{"formula": "exchange reaction VOCl3(g) + BH3(g) → VH(O)Cl2(g) + BH2Cl(g)", "xc": "CCSD(T)//ωB97X-D3(BJ)", "remark": "not checked against measurements", "enthalpy of reaction at 298 K [kJ/mol]": 33.4}
{"formula": "an isolated pair of neutral N and Tc atoms", "case": "lowest electronic state found, head-on collision, by centre-of-mass energy", "xc": "scalar-relativistic CCSD(T)", "remark": "not checked against measurements", "r_min at 1 eV [Å]": 1.271, "r_min at 3 eV [Å]": 1.232, "r_min at 10 eV [Å]": 1.139, "r_min at 30 eV [Å]": 1.000, "r_min at 100 eV [Å]": 0.811, "r_min at 300 eV [Å]": 0.627}
{"formula": "wz-GaN:Mg,Mo with 12.5% Mg and 4.17% Mo as percentages of all cation sites", "case": "unstressed, disorder represented by a single Ga40Mg6Mo2N48 quasirandom cell", "xc": "LDA", "remark": "the same calculation in r2SCAN+rVV10 missed its lab check", "high-frequency dielectric constant perpendicular to the c axis": 6.21, "ε_∞,∥": 6.58}
{"formula": "Hf_W + H adatom pair in a suspended 2H-WSe2 monolayer", "xc": "rev-vdW-DF2", "remark": "the same atoms are lower as another defect; not checked against measurements", "formation energy when neutral (from hcp Hf, H2 gas and bcc W) [eV]": -0.27}
{"formula": "rhombohedral AlF3", "case": "Ge atom occupying an Al lattice site", "xc": "HSE06", "nearest-neighbour Ge–F distance, charge state +1 [Å]": 1.79, "off-centre displacement of the Ge atom at charge +1 [Å]": 0.00, "nearest-neighbour Ge–F distance, charge state -1 [Å]": 2.11, "off-centre displacement of the Ge atom at charge -1 [Å]": 0.01}
{"formula": "amorphous indium gallium oxide with an atomic In:Ga ratio of 3:1", "case": "In atom (bonded to 6 O; 3.88 Å from the defect) at interstitial H (charge -1; as a hydroxyl; nearest metals In at 2.6 Å, In at 2.8 Å, In at 2.8 Å, In at 2.9 Å and Ga at 3.0 Å)", "xc": "HSE06 on r²SCAN geometries", "remark": "such values missed their lab check, which had only other elements; a learned potential made the glass; the structure isn't a minimum in HSE06; it may ionize in a larger cell; metals trap two of the electrons, and in HSE06 such forms are almost never as stable as charge +1; includes a lasting rearrangement of the glass; the sign means little, as η is near 1", "C_Q (e²qQ/h) of ¹¹⁵In [MHz]": 119}
{"formula": "the aqueous cleavage of the Ge-Ge bond of Ge(GeH3)F2-GeH3 (a cluster model of germanium) by F⁻", "case": "3 further explicit waters, etchant at 1 mol/L, associative path", "xc": "ωB97M-V/C-PCM//B3LYP-D4", "remark": "this method missed its lab check", "Gibbs free energy of the reactant complex relative to the separated reactants at 25 °C [kJ/mol]": 24.9, "relative free energy ΔG of the adduct IM1 at 25 °C (separated reactants taken as zero) [kJ/mol]": 1.9, "Gibbs free energy of TS2 (Ge–O bond formation) relative to the separated reactants at 25 °C [kJ/mol]": 44.2, "G_rel of intermediate 2 (adduct, 25 °C, reference: reactants at infinite separation) [kJ/mol]": 37.8, "Gibbs energy of the third transition state relative to the separated reactants (Ge-Ge breaks, 25 °C) [kJ/mol]": 110.6, "Gibbs energy at 25 °C of the third reaction intermediate (bond broken, new group bonded to the center) minus that of the separated reactants [kJ/mol]": 94.8}
{"formula": "NH2/H-terminated Si(100)-(2×1) (one of each per dimer, all NH2 on the same side of the dimer row)", "case": "band of the bend of SiH bonded to three Si (4 modes per cell) at the reacting site before the step N-H* + MoO2Cl2 → N-MoO2Cl* + HCl, cell covering 1.2 square nanometres", "xc": "r²SCAN+rVV10", "min. harmonic freq. in the band [cm^-1]": 604, "highest harmonic normal-mode frequency within the band [cm^-1]": 627}
{"formula": "Ir(111) slab with a p(2×2) array of O adatoms in threefold fcc positions (¼ monolayer)", "case": "Co atom (in C10H10Co2O4; bonded to 3 C and Co, and to 4 Ir of the surface) of reacted dicobalt hexacarbonyl tert-butylacetylene (split into C10H10Co2O4 (on Ir), CO (on Ir and O) and CO2 (with O from the slab, with no bond to the surface)), 0.98 nm⁻² coverage", "xc": "r²SCAN+rVV10", "remark": "other products may be lower", "length of the shortest cobalt–carbon bond [Å]": 1.72, "distance from Co to its farthest bonded C neighbor [Å]": 2.00, "cobalt–cobalt bond length [Å]": 2.47, "shortest Co–Ir_surf bond distance [Å]": 2.35, "length of the longest bond from cobalt to surface iridium [Å]": 3.07, "height above the topmost non-hydrogen atom of the adsorbate-free surface [Å]": 0.8}
{"formula": "gaseous PtI", "case": "name: platinum monoiodide", "xc": "binary-encounter-Bethe (BEB) theory on Hartree-Fock orbitals with an ωB97M-V threshold", "remark": "not checked against measurements; its ionization threshold is unsure; Hartree-Fock's electronic state may differ from DFT's", "Maxwellian electron-impact ionization rate coefficient at T_e = 2 eV [m³/s]": 8.9e-16, "Maxwellian electron-impact ionization rate coefficient at T_e = 3 eV [m³/s]": 5.5e-15, "Maxwellian electron-impact ionization rate coefficient at T_e = 5 eV [m³/s]": 2.7e-14, "Maxwellian electron-impact ionization rate coefficient at T_e = 10 eV [m³/s]": 1.1e-13}
{"formula": "D022 HfGa3", "sg": "I4/mmm", "case": "averaged over orientations, single crystal with fully diffuse surfaces", "xc": "r²SCAN + SOC + a Boltzmann size-effect model", "remark": "not checked against measurements; its bulk resistivity comes from a calculation that missed its lab check", "electrical resistivity at T = 295 K for a square cross-section interconnect line with 5 nm width [micro-ohm cm]": 40.9, "electrical resistivity at T = 295 K for a square cross-section interconnect line with 10 nm width [micro-ohm cm]": 26.1, "electrical resistivity at T = 295 K for a square cross-section interconnect line with 20 nm width [micro-ohm cm]": 18.6, "electrical resistivity at T = 295 K for a square cross-section interconnect line with 50 nm width [micro-ohm cm]": 14.2}
{"formula": "dimethylaluminium chloride adsorbed on adsorbate-free GaP(110)", "case": "coverage 0.80 × 10¹⁴ cm⁻², molecular state", "xc": "RPBE-D3//r²SCAN+rVV10", "remark": "the same calculation in r2SCAN+rVV10 missed its lab check; counts from the monomer, though the vapour can be largely dimers", "E_ads (negative for stable adsorption) [eV]": -1.49}
{"formula": "low-density amorphous InGaZnO4 (4.75 g/cm³)", "case": "mean spectrum of 8 random O atoms, defect-free, melt-quenched sample 2, broadened by 1 eV, energy scale aligned to the experimental peak of ZnO", "xc": "LAK with a full core hole on r²SCAN geometries", "remark": "such values missed their lab check; a learned potential made the glass", "onset energy of the oxygen K-edge NEXAFS spectrum at the 0.25 Mb level [eV]": 531.82, "center of mass of the O K-edge XAS spectrum between 528 and 548 eV [eV]": 538.39, "X-ray energy at which the O K-edge absorption has its only peak [eV]": 534.8}
{"formula": "pristine Ru(0001)", "case": "(cyclopentadienyl)tris(dimethylamido)hafnium adsorbed on a full inhibitor layer of hexanethiol (bound by HexSH → C6H13S* + ½ H2; 5.7 per nm²), less one molecule per cell,, cell footprint 1.57 nm²", "xc": "optB88-vdW//r²SCAN+rVV10", "remark": "not checked against measurements", "molecular adsorption energy (negative if bound) [eV]": -0.99}
{"formula": "bond-switch-generated a-SiO2 of normal density", "case": "reaction Si-O + HF → Si-F + H-O of one molecule with one Si-O bond, single 1.64 Å bond picked for low TS energy, attacked Si 4-fold coordinated by O, leaving O 2-fold coordinated by Si, bond angle at that O 129°", "xc": "transition-state theory on r²SCAN+rVV10", "remark": "not checked against measurements; the glass is a bond-switching model; may be several orders of magnitude too high; the highest of 2 saddles; no tunnelling or back reaction", "base-10 logarithm of the unimolecular rate constant in s⁻¹ for reaction of the pre-reactive complex at 25 °C": -2.0, "log10 of the rate in s⁻¹, normalized per bond, at the equilibrium gas loading for 1 bar and 25 °C": -2.0}
{"formula": "a Ge dangling bond (backed by two Si and one Ge) near the interface of SiO2 on relaxed Si0.5Ge0.5(001)", "case": "0.9 Å into the Si0.5Ge0.5 from interface 1, total charge +1, reaction: Ge-H + H in a bond of the channel → bare Ge + H2", "xc": "r²SCAN + transition-state theory with a kT/h prefactor", "remark": "one path at one site in one model; the same calculation in HSE06 missed its lab check", "log10 of the ZPE-corrected forward rate constant in s⁻¹ at 125 °C": 2.5, "log10 of the ZPE-corrected forward rate constant in s⁻¹ at 400 °C": 7.0}
{"formula": "gaseous Ga(guan)", "case": "guan: N,N'-diisopropyl-2-dimethylamidoguanidinato", "xc": "PBE0-D3(BJ)", "molecular dipole moment [D]": 3.98, "ε_HOMO [eV]": -5.43, "theoretical frontier orbital energy gap [eV]": 4.74, "E_ZPE [kJ/mol]": 759.7, "standard entropy S° at 298 K [J/(mol K)]": 542, "ω of the strongest IR band (harmonic) [cm^-1]": 1524}
{"formula": "a free-standing (210) film of 4 cation layers cut from brookite (Pbca) TiO2", "case": "indexed on a 9.2 × 5.4 × 5.1 Å cell, bare", "xc": "LDA on r²SCAN+rVV10 geometries", "remark": "not checked against measurements", "surface energy per unit area (mean of both faces) [J m-2]": 0.96, "magnitude of the vacuum potential step across the slab [eV]": 0.00}
{"formula": "gas-phase dissociative electron attachment e⁻ + ZnH(OEt) → Zn(OEt) + H⁻", "xc": "PBE0-D3(BJ)//ωB97X-D3(BJ)", "remark": "not checked against measurements", "0 K thermochemical threshold energy [eV]": 2.72}
{"formula": "a-In–Ga–Zn–O with cation ratio In:Ga:Zn = 1:3:6", "case": "Zn atom (neighbours O at 1.88, 1.93 and 2.00 Å; nearest metal Zn at 2.63 Å; 1.56 Å from the defect) at an O vacancy holding one H (charge 0; as H on metal; the missing O was bonded to 1 Ga and 3 Zn; nearest metals Zn at 1.6 Å, Zn at 1.7 Å, Zn at 1.8 Å, Zn at 3.5 Å and Zn at 3.5 Å)", "xc": "r²SCAN", "remark": "a learned potential made the glass; this form is never the stable one in HSE06", "s contribution to the local spin moment in the PAW sphere [electrons]": 0.012, "spin-up minus spin-down p occupancy of the atom's PAW sphere [electrons]": 0.034, "l = 2 spin population in the atom's PAW augmentation sphere [electrons]": 0.030}
{"formula": "a-In–Ga–Zn–O with cation ratio In:Ga:Zn = 1:2:1", "case": "O atom (bonded to 1 In, 1 Ga and 1 Zn; to 2 In, 1 Ga and 1 Zn without the defect; 3.02 Å from the defect) at an O vacancy (charge +2; the missing O was bonded to 3 Ga; nearest metals Ga at 2.5 Å, Ga at 2.7 Å, Ga at 3.3 Å, Zn at 3.3 Å and Zn at 3.4 Å)", "xc": "LAK on r²SCAN geometries", "remark": "such values missed their lab check; a learned potential made the glass; includes a lasting rearrangement of the glass; the sign means little, as η is near 1", "¹⁷O quadrupolar coupling constant C_Q [MHz]": 3.84}
{"formula": "freestanding HfO2 membrane with (110) faces and 8 cation layers, derived from the monoclinic P21/c polymorph", "case": "38 Å² surface cell, 3 H2O added to each of the top and bottom faces", "xc": "LDA on r²SCAN+rVV10 geometries", "remark": "not checked against measurements; sensitive to the arrangement of H", "magnitude of the vacuum potential step across the slab [eV]": 0.01}
{"formula": "an isolated pair of neutral Cr and Ru atoms", "case": "lowest electronic state found, relative to the separate atoms", "xc": "scalar-relativistic r²SCAN", "remark": "not checked against measurements", "interaction energy at a separation of 0.25 Å [eV]": 10762.7, "interaction energy at a separation of 0.3 Å [eV]": 7033.5, "interaction energy at a separation of 0.35 Å [eV]": 4701.6, "interaction energy at a separation of 0.4 Å [eV]": 3279.3, "interaction energy at a separation of 0.45 Å [eV]": 2352.0, "interaction energy at a separation of 0.5 Å [eV]": 1725.2}
{"formula": "Sc-substituted wurtzite AlN (27.1% cation-site substitution)", "case": "(0001)-oriented film at -1% biaxial strain, single Al35Sc13N48 special quasirandom structure", "xc": "r²SCAN", "remark": "not checked against measurements", "a [Å]": 3.199, "lattice constant c [Å]": 5.071}